Relaxed structures from a DFT study of Si on C's site at the Si core of the Frank partial of vacancy type in SiC (P63mc)

They can include metastable forms and reference structures, such as a clean host or a free molecule. Learned potentials proposed many of the starting structures, and made any amorphous part.

The defect in the perfect supercell (C383Si385), relaxed in r2SCAN:
768
Lattice="15.992 -20.1532 0 15.992 20.1532 0 0 0 12.3107" pbc="T T T"
Si 15.995 -18.286 0
Si 18.016 -17.548 0
C 17.818 -15.676 0
Si 15.992 -15.128 0.001
C 10.656 -13.222 0
C 15.992 -13.228 0
C 21.326 -13.224 0
Si 14.213 -12.588 0
Si 19.551 -12.585 0
C 8.882 -10.699 0
C 14.215 -10.694 0
C 19.548 -10.693 0
Si 10.657 -10.071 0
Si 15.992 -10.071 0
Si 21.325 -10.074 0
C 10.66 -8.184 0
C 15.992 -8.184 0
C 21.323 -8.186 0
Si 7.108 -7.559 0
Si 12.438 -7.554 0
Si 17.769 -7.554 0
Si 23.1 -7.557 0
C 7.11 -5.665 0
C 12.439 -5.661 0
C 17.769 -5.66 0
C 23.099 -5.663 0
Si 5.334 -5.044 0
Si 10.662 -5.038 0
Si 15.992 -5.037 0
Si 21.322 -5.038 0
Si 26.652 -5.044 0
C 5.335 -3.155 0
C 21.321 -3.15 0
C 26.65 -3.155 0
C 10.663 -3.15 0
C 15.992 -3.149 0
Si 3.557 -2.531 0
Si 8.887 -2.52 0
Si 14.216 -2.519 0
Si 19.545 -2.519 0
Si 24.874 -2.521 0
C 30.159 -0.695 0.001
C 3.559 -0.631 0
C 8.888 -0.625 0
C 14.216 -0.625 0
C 19.543 -0.625 0
C 24.871 -0.625 0
Si 5.338 -0.001 0
Si 10.665 -0.001 0
Si 15.992 -0.001 0
Si 21.319 -0.001 0
Si 26.648 -0.002 0
C 5.349 1.89 0
C 10.667 1.887 0
C 15.992 1.887 0
C 21.317 1.887 0
C 26.641 1.89 0
Si 7.123 2.519 0
Si 12.442 2.518 0
Si 17.767 2.518 0
Si 23.092 2.518 0
Si 28.416 2.529 0.001
C 7.117 4.414 0
C 12.441 4.412 0
C 17.768 4.412 0
C 23.095 4.413 0
C 28.429 4.427 0
Si 5.34 5.04 0
Si 10.665 5.037 0
Si 15.992 5.035 0
Si 21.32 5.037 0
Si 26.648 5.042 0
C 10.663 6.925 0
C 15.992 6.923 0
C 21.321 6.925 0
Si 8.886 7.557 0
Si 14.215 7.554 0
Si 19.544 7.554 0
Si 24.872 7.559 0
C 14.215 9.448 0
C 19.545 9.448 0
C 8.885 9.451 0
Si 10.661 10.073 0
Si 15.992 10.069 0
Si 21.322 10.072 0
C 10.66 11.961 0
C 15.992 11.956 0
C 21.324 11.959 0
Si 12.437 12.588 0
Si 17.77 12.586 0
C 12.436 14.481 0
C 17.771 14.479 0
Si 15.992 15.098 0
C 15.992 16.989 0
Si 14.184 17.583 0
Si 15.992 19.871 0
Si 13.306 -15.085 1.549
Si 18.678 -15.085 1.55
C 13.315 -13.205 1.541
C 18.666 -13.205 1.547
Si 11.541 -12.584 1.539
Si 16.882 -12.588 1.54
C 11.545 -10.692 1.539
C 16.881 -10.694 1.538
C 22.212 -10.699 1.539
Si 7.994 -10.077 1.539
Si 13.325 -10.072 1.539
Si 18.659 -10.072 1.54
C 7.996 -8.189 1.539
C 13.326 -8.184 1.539
C 18.658 -8.184 1.539
C 23.988 -8.189 1.539
Si 9.772 -7.556 1.54
Si 15.103 -7.554 1.539
Si 20.435 -7.555 1.539
Si 25.765 -7.56 1.539
C 9.774 -5.662 1.539
C 15.104 -5.66 1.539
C 20.434 -5.661 1.539
C 25.764 -5.666 1.54
Si 7.997 -5.04 1.539
Si 13.327 -5.037 1.539
Si 18.657 -5.037 1.539
Si 23.987 -5.04 1.539
C 2.679 -3.175 1.541
C 7.999 -3.151 1.539
C 23.986 -3.152 1.539
C 29.309 -3.175 1.549
C 13.328 -3.15 1.539
C 18.657 -3.15 1.539
Si 6.222 -2.521 1.539
Si 11.551 -2.519 1.539
Si 16.88 -2.519 1.539
Si 22.209 -2.52 1.539
Si 27.536 -2.525 1.542
C 6.225 -0.626 1.54
C 11.552 -0.625 1.539
C 16.88 -0.625 1.539
C 22.207 -0.625 1.539
C 27.532 -0.629 1.543
Si 2.677 -0.009 1.542
Si 8.002 -0.001 1.539
Si 13.328 -0.001 1.539
Si 18.655 -0.001 1.539
Si 23.982 -0.002 1.539
Si 29.309 -0.008 1.544
C 8.007 1.888 1.541
C 13.329 1.887 1.539
C 18.655 1.887 1.539
C 23.978 1.887 1.539
Si 9.781 2.518 1.54
Si 15.105 2.518 1.539
Si 20.43 2.518 1.539
Si 25.752 2.519 1.541
C 4.458 4.418 1.545
C 9.778 4.413 1.539
C 15.104 4.412 1.539
C 20.432 4.412 1.539
C 25.759 4.415 1.54
Si 8.002 5.038 1.54
Si 13.328 5.036 1.539
Si 18.656 5.036 1.539
Si 23.983 5.038 1.539
C 7.999 6.927 1.539
C 13.327 6.924 1.539
C 18.656 6.924 1.539
C 23.984 6.927 1.539
Si 6.222 7.56 1.54
Si 11.551 7.555 1.539
Si 16.88 7.554 1.539
Si 22.208 7.556 1.539
C 11.55 9.449 1.539
C 16.88 9.447 1.539
C 22.21 9.45 1.54
Si 7.997 10.076 1.539
Si 13.326 10.071 1.539
Si 18.657 10.071 1.539
C 13.325 11.958 1.54
C 18.659 11.958 1.539
Si 15.103 12.586 1.539
Si 20.437 12.588 1.539
C 15.102 14.478 1.54
C 20.44 14.48 1.539
Si 13.322 15.097 1.544
Si 18.665 15.096 1.54
C 15.078 -15.675 1.579
C 0.914 -0.696 1.579
C 2.739 1.888 1.579
C 29.244 1.889 1.577
Si 4.492 2.519 1.565
Si 16.896 17.583 1.564
Si 14.979 -17.548 1.744
C 15.994 -18.265 3.147
Si 17.775 -17.624 3.083
C 17.769 -15.726 3.075
Si 15.992 -15.084 3.096
C 10.655 -13.222 3.079
C 15.996 -13.204 3.086
C 21.328 -13.222 3.08
Si 14.213 -12.585 3.08
Si 19.552 -12.583 3.083
C 8.882 -10.699 3.078
C 14.214 -10.692 3.079
C 19.549 -10.692 3.081
Si 10.659 -10.073 3.079
Si 15.993 -10.071 3.078
Si 21.325 -10.073 3.079
C 10.661 -8.186 3.079
C 15.992 -8.184 3.078
C 21.324 -8.185 3.078
Si 7.108 -7.559 3.078
Si 12.438 -7.555 3.078
Si 17.769 -7.554 3.078
Si 23.1 -7.557 3.078
C 7.11 -5.665 3.078
C 12.439 -5.661 3.078
C 17.769 -5.66 3.078
C 23.099 -5.662 3.078
Si 5.333 -5.043 3.078
Si 10.662 -5.038 3.078
Si 15.992 -5.037 3.078
Si 21.322 -5.038 3.078
Si 26.651 -5.043 3.079
C 5.336 -3.155 3.079
C 10.663 -3.15 3.078
C 21.321 -3.15 3.078
C 26.649 -3.154 3.08
C 15.992 -3.149 3.078
Si 3.56 -2.526 3.08
Si 8.887 -2.52 3.078
Si 14.216 -2.519 3.078
Si 19.544 -2.519 3.078
Si 24.872 -2.521 3.079
C 3.564 -0.63 3.081
C 8.889 -0.626 3.078
C 14.216 -0.625 3.078
C 19.543 -0.625 3.078
C 24.868 -0.627 3.08
C 30.205 -0.631 3.078
Si 5.342 -0.003 3.082
Si 10.665 -0.001 3.078
Si 15.992 -0.001 3.078
Si 21.319 -0.001 3.078
Si 26.642 -0.003 3.081
C 5.365 1.886 3.095
C 10.668 1.887 3.078
C 15.992 1.887 3.077
C 21.316 1.887 3.078
C 26.617 1.886 3.092
Si 7.13 2.519 3.086
Si 12.443 2.518 3.078
Si 17.767 2.518 3.077
Si 23.091 2.519 3.078
Si 28.379 2.52 3.101
C 7.118 4.415 3.081
C 12.441 4.412 3.078
C 17.768 4.412 3.078
C 23.095 4.414 3.078
C 28.415 4.419 3.084
Si 5.341 5.042 3.082
Si 10.665 5.037 3.078
Si 15.992 5.035 3.078
Si 21.319 5.037 3.078
Si 26.642 5.043 3.081
C 10.663 6.925 3.078
C 15.992 6.923 3.078
C 21.32 6.925 3.078
Si 8.887 7.557 3.078
Si 14.215 7.554 3.078
Si 19.544 7.555 3.078
Si 24.872 7.56 3.079
C 14.215 9.448 3.078
C 19.545 9.448 3.078
C 8.885 9.451 3.078
Si 10.661 10.073 3.078
Si 15.992 10.07 3.078
Si 21.322 10.073 3.078
C 10.66 11.961 3.078
C 15.992 11.957 3.079
C 21.324 11.961 3.079
Si 12.437 12.588 3.08
Si 17.77 12.587 3.079
C 12.434 14.48 3.082
C 17.77 14.48 3.079
Si 15.989 15.096 3.083
C 15.987 16.977 3.089
Si 14.214 17.622 3.079
Si 15.991 20.144 3.084
C 15.101 -15.733 4.624
Si 13.321 -15.111 4.619
Si 18.661 -15.111 4.617
C 13.325 -13.222 4.617
C 18.661 -13.22 4.618
Si 11.547 -12.592 4.617
Si 16.885 -12.581 4.621
C 11.549 -10.698 4.617
C 16.884 -10.69 4.619
C 22.213 -10.699 4.617
Si 7.994 -10.077 4.617
Si 13.326 -10.072 4.617
Si 18.66 -10.069 4.618
C 7.996 -8.189 4.617
C 13.326 -8.184 4.617
C 18.658 -8.182 4.617
C 23.988 -8.189 4.617
Si 9.773 -7.556 4.617
Si 15.103 -7.553 4.617
Si 20.435 -7.554 4.617
Si 25.764 -7.56 4.617
C 9.774 -5.662 4.617
C 15.104 -5.66 4.617
C 20.434 -5.661 4.617
C 25.763 -5.665 4.617
Si 7.998 -5.04 4.617
Si 13.327 -5.037 4.617
Si 18.657 -5.037 4.617
Si 23.986 -5.04 4.617
C 2.667 -3.156 4.617
C 7.999 -3.152 4.617
C 23.984 -3.152 4.617
C 29.316 -3.155 4.618
C 13.328 -3.15 4.617
C 18.656 -3.149 4.617
Si 6.223 -2.522 4.618
Si 11.552 -2.519 4.617
Si 16.88 -2.519 4.617
Si 22.208 -2.52 4.617
Si 27.539 -2.522 4.617
C 0.891 -0.632 4.62
C 6.227 -0.628 4.619
C 11.553 -0.625 4.616
C 16.879 -0.625 4.617
C 22.205 -0.626 4.617
C 27.537 -0.626 4.617
Si 2.669 -0.003 4.616
Si 8.003 -0.002 4.618
Si 13.329 -0.001 4.616
Si 18.655 -0.001 4.616
Si 23.98 -0.001 4.618
Si 29.314 -0.001 4.618
C 2.674 1.889 4.618
C 8.012 1.887 4.622
C 13.33 1.887 4.616
C 18.653 1.887 4.616
C 23.97 1.887 4.621
C 29.308 1.891 4.622
Si 4.453 2.519 4.619
Si 9.784 2.518 4.619
Si 15.105 2.518 4.616
Si 20.428 2.518 4.616
Si 25.741 2.52 4.624
C 4.447 4.416 4.617
C 9.779 4.413 4.618
C 15.105 4.412 4.617
C 20.431 4.412 4.616
C 25.754 4.416 4.619
Si 8.003 5.039 4.618
Si 13.329 5.036 4.617
Si 18.655 5.036 4.616
Si 23.98 5.039 4.618
C 8 6.927 4.617
C 13.328 6.924 4.617
C 18.656 6.924 4.617
C 23.984 6.927 4.617
Si 6.224 7.56 4.618
Si 11.551 7.555 4.617
Si 16.88 7.554 4.617
Si 22.208 7.557 4.617
C 11.55 9.449 4.617
C 16.881 9.447 4.617
C 22.21 9.451 4.617
Si 7.998 10.076 4.617
Si 13.327 10.071 4.617
Si 18.657 10.072 4.617
C 13.326 11.957 4.618
C 18.658 11.959 4.617
Si 15.102 12.586 4.618
Si 20.434 12.592 4.617
C 15.1 14.478 4.62
C 20.435 14.486 4.617
Si 13.324 15.108 4.618
Si 18.658 15.108 4.617
Si 16.881 17.626 4.619
Si 15.102 -17.633 4.651
C 15.995 -18.269 6.156
Si 17.773 -17.634 6.155
C 17.77 -15.736 6.155
Si 15.993 -15.106 6.156
C 10.658 -13.224 6.156
C 15.995 -13.217 6.156
C 21.327 -13.225 6.155
Si 14.215 -12.59 6.155
Si 19.55 -12.591 6.155
C 8.883 -10.7 6.155
C 14.216 -10.695 6.155
C 19.549 -10.696 6.155
Si 10.66 -10.075 6.155
Si 15.993 -10.069 6.155
Si 21.325 -10.074 6.155
C 10.661 -8.187 6.155
C 15.992 -8.182 6.155
C 21.323 -8.186 6.156
Si 7.107 -7.558 6.155
Si 12.438 -7.555 6.155
Si 17.769 -7.552 6.155
Si 23.1 -7.557 6.156
C 7.109 -5.664 6.155
C 12.439 -5.661 6.155
C 17.769 -5.659 6.155
C 23.098 -5.663 6.156
Si 5.331 -5.042 6.155
Si 10.662 -5.038 6.155
Si 15.992 -5.037 6.155
Si 21.322 -5.038 6.155
Si 26.651 -5.041 6.156
C 5.333 -3.153 6.155
C 10.664 -3.151 6.155
C 21.32 -3.15 6.155
C 26.65 -3.152 6.156
C 15.992 -3.149 6.155
Si 3.556 -2.522 6.155
Si 8.888 -2.521 6.155
Si 14.216 -2.519 6.155
Si 19.544 -2.519 6.155
Si 24.873 -2.52 6.156
C 3.558 -0.626 6.155
C 8.891 -0.627 6.155
C 14.216 -0.625 6.155
C 19.542 -0.625 6.155
C 24.871 -0.625 6.156
C 30.206 -0.626 6.156
Si 0.001 -0.005 6.156
Si 5.336 -0.003 6.155
Si 10.667 -0.002 6.155
Si 15.992 -0.001 6.155
Si 21.317 -0.001 6.155
Si 26.647 -0.001 6.156
C 5.341 1.887 6.155
C 10.672 1.887 6.155
C 15.992 1.887 6.155
C 21.311 1.887 6.155
C 26.639 1.889 6.156
Si 7.118 2.518 6.155
Si 12.445 2.518 6.155
Si 17.767 2.518 6.155
Si 23.084 2.519 6.156
Si 28.416 2.52 6.156
C 7.113 4.414 6.155
C 12.442 4.412 6.155
C 17.768 4.412 6.155
C 23.091 4.414 6.156
C 28.422 4.416 6.156
Si 5.335 5.039 6.155
Si 10.667 5.037 6.155
Si 15.992 5.035 6.155
Si 21.317 5.037 6.155
Si 26.645 5.04 6.156
C 10.664 6.925 6.155
C 15.992 6.923 6.155
C 21.319 6.925 6.155
Si 8.888 7.558 6.155
Si 14.216 7.554 6.155
Si 19.544 7.555 6.155
Si 24.873 7.559 6.155
C 14.215 9.447 6.155
C 19.545 9.449 6.155
C 8.886 9.452 6.155
Si 10.662 10.074 6.155
Si 15.992 10.07 6.155
Si 21.322 10.074 6.155
C 10.661 11.962 6.155
C 15.992 11.957 6.155
C 21.323 11.962 6.155
Si 12.437 12.591 6.155
Si 17.769 12.59 6.155
C 12.435 14.486 6.156
C 17.768 14.485 6.155
Si 15.99 15.106 6.155
C 15.99 16.996 6.155
Si 14.214 17.63 6.156
Si 15.103 -17.633 7.661
C 15.101 -15.733 7.687
Si 13.321 -15.111 7.692
Si 18.661 -15.111 7.694
C 13.325 -13.222 7.694
C 18.661 -13.22 7.693
Si 11.547 -12.592 7.694
Si 16.885 -12.581 7.691
C 11.549 -10.698 7.694
C 16.884 -10.69 7.692
C 22.213 -10.699 7.694
Si 7.994 -10.077 7.694
Si 13.326 -10.072 7.694
Si 18.66 -10.069 7.693
C 7.996 -8.189 7.694
C 13.326 -8.184 7.694
C 18.658 -8.182 7.694
C 23.988 -8.189 7.694
Si 9.773 -7.556 7.694
Si 15.103 -7.553 7.695
Si 20.435 -7.554 7.694
Si 25.764 -7.56 7.694
C 9.774 -5.662 7.694
C 15.104 -5.66 7.695
C 20.434 -5.661 7.694
C 25.763 -5.665 7.694
Si 7.998 -5.04 7.694
Si 13.327 -5.037 7.694
Si 18.657 -5.037 7.695
Si 23.986 -5.04 7.694
C 2.667 -3.156 7.694
C 7.999 -3.152 7.694
C 23.984 -3.152 7.694
C 29.316 -3.155 7.693
C 13.328 -3.15 7.694
C 18.656 -3.149 7.695
Si 6.223 -2.522 7.693
Si 11.552 -2.519 7.694
Si 16.88 -2.519 7.694
Si 22.208 -2.52 7.694
Si 27.539 -2.522 7.694
C 0.891 -0.632 7.691
C 6.227 -0.628 7.691
C 11.553 -0.625 7.695
C 16.879 -0.625 7.695
C 22.205 -0.626 7.694
C 27.537 -0.626 7.694
Si 2.669 -0.003 7.695
Si 8.003 -0.002 7.692
Si 13.329 -0.001 7.695
Si 18.655 -0.001 7.695
Si 23.98 -0.001 7.693
Si 29.315 -0.001 7.693
C 2.674 1.889 7.693
C 8.012 1.887 7.689
C 13.33 1.887 7.695
C 18.653 1.887 7.695
C 23.97 1.887 7.69
C 29.308 1.891 7.689
Si 4.453 2.519 7.692
Si 9.784 2.518 7.692
Si 15.105 2.518 7.695
Si 20.428 2.518 7.695
Si 25.741 2.52 7.688
C 4.447 4.416 7.694
C 9.779 4.413 7.693
C 15.105 4.412 7.694
C 20.431 4.413 7.695
C 25.754 4.416 7.692
Si 8.003 5.039 7.693
Si 13.329 5.036 7.694
Si 18.655 5.036 7.695
Si 23.98 5.039 7.693
C 8 6.927 7.693
C 13.328 6.924 7.694
C 18.656 6.924 7.694
C 23.984 6.927 7.694
Si 6.224 7.56 7.693
Si 11.551 7.555 7.694
Si 16.88 7.554 7.694
Si 22.208 7.557 7.694
C 11.55 9.449 7.694
C 16.881 9.447 7.694
C 22.21 9.451 7.694
Si 7.998 10.076 7.694
Si 13.327 10.07 7.694
Si 18.657 10.072 7.694
C 13.326 11.957 7.693
C 18.658 11.959 7.694
Si 15.102 12.586 7.693
Si 20.434 12.592 7.694
C 15.1 14.478 7.691
C 20.435 14.486 7.694
Si 13.324 15.108 7.693
Si 18.658 15.108 7.694
Si 16.881 17.626 7.692
C 15.994 -18.265 9.165
Si 17.776 -17.624 9.229
C 17.769 -15.726 9.236
Si 15.992 -15.084 9.215
C 10.656 -13.222 9.233
C 15.996 -13.204 9.225
C 21.328 -13.222 9.231
Si 14.213 -12.585 9.231
Si 19.552 -12.583 9.228
C 8.882 -10.699 9.233
C 14.214 -10.692 9.232
C 19.549 -10.692 9.23
Si 10.659 -10.073 9.232
Si 15.993 -10.071 9.233
Si 21.325 -10.073 9.232
C 10.661 -8.186 9.232
C 15.992 -8.184 9.233
C 21.324 -8.185 9.233
Si 7.108 -7.559 9.233
Si 12.438 -7.555 9.233
Si 17.769 -7.554 9.233
Si 23.1 -7.557 9.233
C 7.11 -5.665 9.233
C 12.439 -5.661 9.233
C 17.769 -5.66 9.233
C 23.099 -5.662 9.233
Si 5.333 -5.043 9.233
Si 10.662 -5.038 9.233
Si 15.992 -5.037 9.233
Si 21.322 -5.038 9.233
Si 26.651 -5.043 9.232
C 5.336 -3.155 9.232
C 10.663 -3.15 9.233
C 21.321 -3.15 9.233
C 26.649 -3.154 9.231
C 15.992 -3.149 9.233
Si 3.56 -2.526 9.231
Si 8.887 -2.52 9.233
Si 14.216 -2.519 9.233
Si 19.544 -2.519 9.233
Si 24.872 -2.521 9.232
C 3.564 -0.63 9.229
C 8.889 -0.626 9.233
C 14.216 -0.625 9.233
C 19.543 -0.625 9.233
C 24.868 -0.627 9.232
C 30.206 -0.631 9.233
Si 5.342 -0.003 9.229
Si 10.665 -0.001 9.233
Si 15.992 -0.001 9.233
Si 21.319 -0.001 9.233
Si 26.642 -0.003 9.23
C 5.366 1.886 9.216
C 10.668 1.887 9.232
C 15.992 1.887 9.234
C 21.316 1.887 9.233
C 26.617 1.886 9.219
Si 7.13 2.519 9.225
Si 12.443 2.518 9.233
Si 17.767 2.518 9.234
Si 23.091 2.519 9.233
Si 28.379 2.52 9.211
C 7.118 4.415 9.23
C 12.441 4.412 9.233
C 17.768 4.412 9.233
C 23.095 4.414 9.233
C 28.415 4.419 9.227
Si 5.341 5.042 9.229
Si 10.665 5.037 9.233
Si 15.992 5.035 9.233
Si 21.319 5.037 9.233
Si 26.642 5.043 9.23
C 10.663 6.925 9.233
C 15.992 6.923 9.233
C 21.32 6.925 9.233
Si 8.887 7.557 9.233
Si 14.215 7.554 9.233
Si 19.544 7.555 9.233
Si 24.872 7.56 9.232
C 14.215 9.448 9.233
C 19.545 9.449 9.233
C 8.885 9.451 9.233
Si 10.661 10.073 9.233
Si 15.992 10.07 9.233
Si 21.322 10.073 9.232
C 10.66 11.961 9.233
C 15.992 11.957 9.232
C 21.324 11.961 9.232
Si 12.437 12.588 9.231
Si 17.77 12.587 9.232
C 12.434 14.48 9.229
C 17.77 14.48 9.232
Si 15.989 15.096 9.228
C 15.987 16.977 9.222
Si 14.214 17.622 9.233
Si 15.992 20.144 9.228
Si 14.979 -17.547 10.567
C 15.078 -15.675 10.733
C 0.914 -0.697 10.733
C 2.74 1.888 10.732
C 29.245 1.888 10.734
Si 4.492 2.519 10.745
Si 16.896 17.583 10.747
Si 13.306 -15.085 10.762
Si 18.678 -15.085 10.762
C 13.315 -13.205 10.77
C 18.666 -13.205 10.764
Si 11.541 -12.584 10.772
Si 16.882 -12.588 10.772
C 11.545 -10.692 10.772
C 16.881 -10.694 10.773
C 22.212 -10.699 10.772
Si 7.994 -10.077 10.772
Si 13.325 -10.072 10.772
Si 18.659 -10.072 10.771
C 7.996 -8.189 10.772
C 13.326 -8.184 10.772
C 18.658 -8.184 10.772
C 23.988 -8.189 10.772
Si 9.772 -7.556 10.771
Si 15.103 -7.554 10.772
Si 20.435 -7.555 10.772
Si 25.765 -7.56 10.772
C 9.774 -5.662 10.772
C 15.104 -5.66 10.772
C 20.434 -5.661 10.772
C 25.764 -5.666 10.772
Si 7.997 -5.04 10.772
Si 13.327 -5.037 10.772
Si 18.657 -5.037 10.772
Si 23.987 -5.04 10.772
C 2.68 -3.175 10.77
C 7.999 -3.151 10.772
C 23.986 -3.152 10.772
C 29.309 -3.175 10.762
C 13.328 -3.15 10.772
C 18.657 -3.15 10.772
Si 6.222 -2.521 10.771
Si 11.551 -2.519 10.772
Si 16.88 -2.519 10.772
Si 22.209 -2.52 10.772
Si 27.536 -2.525 10.77
C 6.225 -0.626 10.771
C 11.552 -0.625 10.772
C 16.879 -0.625 10.772
C 22.207 -0.625 10.772
C 27.532 -0.629 10.768
Si 2.677 -0.009 10.769
Si 8.002 -0.001 10.771
Si 13.328 -0.001 10.772
Si 18.655 -0.001 10.772
Si 23.983 -0.002 10.772
Si 29.309 -0.008 10.767
C 8.007 1.888 10.77
C 13.329 1.887 10.772
C 18.655 1.887 10.772
C 23.978 1.887 10.772
Si 9.781 2.518 10.771
Si 15.105 2.518 10.772
Si 20.43 2.518 10.772
Si 25.752 2.519 10.77
C 4.458 4.418 10.766
C 9.778 4.413 10.772
C 15.104 4.412 10.772
C 20.432 4.412 10.772
C 25.759 4.415 10.772
Si 8.002 5.038 10.771
Si 13.328 5.036 10.772
Si 18.656 5.036 10.772
Si 23.983 5.038 10.772
C 7.999 6.927 10.772
C 13.327 6.924 10.772
C 18.656 6.924 10.772
C 23.984 6.927 10.772
Si 6.222 7.56 10.771
Si 11.551 7.555 10.772
Si 16.88 7.554 10.772
Si 22.208 7.556 10.772
C 11.55 9.449 10.772
C 16.88 9.447 10.772
C 22.21 9.45 10.771
Si 7.997 10.076 10.772
Si 13.326 10.071 10.772
Si 18.657 10.071 10.772
C 13.325 11.958 10.771
C 18.659 11.958 10.771
Si 15.103 12.586 10.772
Si 20.437 12.588 10.772
C 15.102 14.478 10.771
C 20.44 14.48 10.772
Si 13.322 15.097 10.767
Si 18.665 15.096 10.771
